Computed values

The recoil ejection of Cl from the surface of reconstructed NH2,NH-terminated amorphous Si3N4 after addition of HCl at 3.4 per nm² (kick along the outward normal to the Cl atom, which has no covalent bonds to the surface and lies 1.36 Å below the highest atom, 1.16 nm² cell at 0 K, one trajectory after a recoil of 5.67 eV) was studied in r2SCAN molecular dynamics (remark: a learned potential made the glass), where its potential energy gained by the system at time 10.3 fs equals 0.20 eV, its potential energy gained by the system at time 19.3 fs equals 0.51 eV, its potential energy gained by the system at time 28.3 fs equals 0.85 eV, its potential energy gained by the system at time 38.8 fs equals 1.23 eV, its potential energy gained by the system at time 49.3 fs equals 1.58 eV and its potential energy gained by the system at time 59.8 fs equals 1.87 eV. The (La_{Zr} + V_{O}) complex in monoclinic ZrO2 (P21/c) (charge 0, spin 1/2, on the O site with 3 Zr at a mean 2.09 Å, about C1 symmetry, nucleus: O with 4 Zr at 2.16 to 2.31 Å, 5.65 Å from the atom with the most spin) was studied in PBEsol on HSE06 geometries, where its isotropic hyperfine interaction with the oxygen-17 nucleus equals -18.8 MHz, its ¹⁷O dipolar hyperfine coupling T (A∥ = a_iso + 2T) equals -1.89 MHz, its ¹⁷O NQCC equals -0.90 MHz and its N↑ − N↓ in the atom's Voronoi cell equals 0.016 electrons. Within r2SCAN+rVV10, the band of the Si-O stretch of OH bonded to Si (4 modes per cell) at the reacting site after the step O-H* + SiMe3(NMe2) → O-SiMe3* + HNMe2 on Si(111), with one OH on each top Si atom (1.2 nm² cell) (remark: an idealized termination; the product may have lower forms) is found to have a mean bond distance of the stretching bonds of 1.674 Å and a bond-projected interatomic force constant in Cartesian coordinates of 22.3 eV/Å². Within r²SCAN, a near-interface V_O at Si(001)/SiO2, interface model 3 (0.1 Å into the amorphous SiO2 from interface 1, total charge 0, reaction: Si-Si + NH3 → Si-NH2 + H-Si) (remark: one path at one site in one model; the bonds that change differ from those named; not checked against measurements) is found to have an activation barrier in the forward direction of 1.65 eV, a reverse activation energy of 2.01 eV and a reaction energy ΔE_r (E_FS − E_IS) of -0.36 eV. Within HSE, a Ge vacancy near the interface of HfO2/SiO2 on Si0.5Ge0.5(001) pseudomorphically strained to Si (at 1.7 Å into Si0.5Ge0.5 off interface 1, the Si0.5Ge0.5 (001) upper face bordering SiO2, with bonds to 4 Si) (remark: one site in one model; a nearby site is lower; a lower state of another sort isn't counted; includes a wider rearrangement of the stack; not converged with the cell's size; this method missed its lab check) is found to have an E(-1/-2) − E_V, with E_V of Si0.5Ge0.5 of 0.68 eV, a CTL (-1/-2) depth below the Si0.5Ge0.5 CBM of 0.06 eV, a -1/-2 CTL referenced to the VBM of amorphous SiO2 of 5.17 eV, a trap depth below the conduction band of amorphous SiO2, -1/-2 transition of 2.30 eV, a -1/-2 CTL referenced to the VBM of amorphous HfO2 of 4.39 eV and a trap depth below the conduction band of amorphous HfO2, -1/-2 transition of 1.17 eV. an intermediate of the gas-phase addition Nb((CH3)3CN)(N(CH3)2)3 + BH3 → NbH(BH2NC(CH3)3)(N(CH3)2)3 (singlet state, old and new bonds both present) was studied in PW6B95-D3(BJ)//ωB97X-D3(BJ) (remark: not checked against measurements), where its enthalpy relative to the separated reactants at 298 K equals -165.6 kJ/mol. Within RPBE, the titanium silicide TiSi2 (P6222) (C40 structure, uniaxial tension along [10-10], all other stress components relaxed) is found to have a true stress σ at a tensile strain of 1% of 2.79 GPa, a true stress σ at a tensile strain of 2.5% of 6.58 GPa, a true stress σ at a tensile strain of 5% of 11.9 GPa, a true stress σ at a tensile strain of 7.5% of 15.9 GPa, a true stress σ at a tensile strain of 10% of 18.9 GPa and a true stress σ at a tensile strain of 12.5% of 20.9 GPa. Within PBEsol on r2SCAN geometries, vacancy-assisted iridium migration in vanadium aluminum carbide V2AlC (P63/mmc) (replacing aluminum, with an aluminum-site vacancy as its partner) (remark: not checked against measurements) is found to have a solute–vacancy binding energy (positive = attractive) of -0.01 eV. B_{Sc} in ordered Sc0.125Al0.875N (Cm) (alloy with ordered site occupancies) was studied in DD-RSH-CAM (remark: a charge may not be stable; the carriers may be the host's own), where its highest stable charge state equals 2 e. Within transition-state theory with Eckart tunneling on ωB97M-V//ωB97X-D3(BJ), the protonolysis reaction MoBr4 + HN(CH3)2 → Mo(N(CH3)2)Br3 + HBr in the gas phase (remark: this method missed its lab check on rates) is found to have a log10 of the bimolecular rate constant in cm³/(molecule·s) at 100 °C (high-pressure limit) of -18.2, a log10 of the bimolecular rate constant in cm³/(molecule·s) at 200 °C (high-pressure limit) of -17.3, a log10 of the bimolecular rate constant in cm³/(molecule·s) at 300 °C (high-pressure limit) of -16.7 and a log10 of the bimolecular rate constant in cm³/(molecule·s) at 400 °C (high-pressure limit) of -16.2. Within r2SCAN-D4/SMD//B3LYP-D4 with no outer waters, the aqueous conversion of [Cd(H3SiO4)(OH)(H2O)4] (distorted octahedral, singlet, ligand bound by 1 O, protonated at O ×3) to [Cd(H3SiO4)(OH)(H2O)3] (trigonal bipyramidal, singlet, ligand bound by 1 O, protonated at O ×3) (balanced by liquid water; ligand, in any protonation state: silicate) (remark: not checked against measurements) is found to have a ΔG° at 25 °C of 0.9 kJ/mol. Within r2SCAN+rVV10, a loss peak (mostly the O-H stretch of hydrogen-bonded OH bonded to Si; the higher in wavenumber of 2 such) in the infrared difference spectrum (after less before, reacting groups only, field normal to the surface, 20 cm-1 line width) of the step Hf-O-H* + GaMe3 → Hf-O-GaMe2* + CH4 (earlier: HfCl4 binds at O-H and loses Cl as HCl, then H2O replaces the grafted group's Cl with OH, releasing HCl (three times)) on α-cristobalite SiO2(101) with a single-silanol density of 4.9 nm⁻² (cell area 1.6 nm²) (remark: not checked against measurements; the product may have lower forms) is found to have a per-cell reduction in infrared intensity I_IR, from peak height as a single-line equivalent of 380 km/mol. aqueous Si-N bond scission in Si(NHSiH3)2(NH2)-NHSiH3 (a cluster representing silicon nitride) by H3PO4 in the presence of H3O⁺ (3 additional explicit water molecules, 1 M preassociated etchant, associative pathway) was studied in ωB97M-V/SMD//B3LYP-D4 (remark: this method missed its lab check), where its Gibbs free energy of the reactant complex relative to the separated reactants at 25 °C equals -31.3 kJ/mol, its Gibbs energy of activation Δ‡G for TS1 measured from the isolated reactants (formation of the Si-O bond, 25 °C) equals 8.2 kJ/mol, its Gibbs free energy of the first intermediate (adduct) relative to the separated reactants at 25 °C equals -23.9 kJ/mol, its Gibbs free energy of the second transition state (H transfer) relative to the separated reactants at 25 °C equals -18.3 kJ/mol, its second-intermediate free energy referenced to the free reactants (adduct, 25 °C) equals -46.0 kJ/mol and its G(TS3, Si-N breaking) − ΣG(isolated reactants) at 25 °C equals -29.9 kJ/mol. Within rev-vdW-DF2, the band of the bend of OH bonded to two Al (the 2nd highest in wavenumber of 3 such; one mode per cell) at the reacting site before the step O-H* + HfCl4 → O-HfCl3* + HCl on amorphous Al2O3 with 7.2 OH per nm² (1.1 nm² cell) (remark: such values missed their lab check in r2SCAN+rVV10; one small patch, and a learned potential made the glass; other bonds also changed, which the equation doesn't show) is found to have a band position (harmonic approximation) of 950 cm^-1. the reactant complex of the gas-phase ligand exchange MoF5 + AlH(CH3)2 → MoHF4 + Al(CH3)2F (doublet) was studied in PW6B95-D3(BJ)//ωB97X-D3(BJ) (remark: not checked against measurements), where its enthalpy relative to the separated reactants at 298 K equals -137.1 kJ/mol. BH3 adsorbed on Ir(111) precovered with 1.9 hfac per nm² (1.61 nm² cell, hfac: hexafluoroacetylacetonate) was studied in rev-vdW-DF2 (remark: this method missed its lab check on clean surfaces), where its chemisorption or physisorption energy (negative if bound) equals -2.71 eV.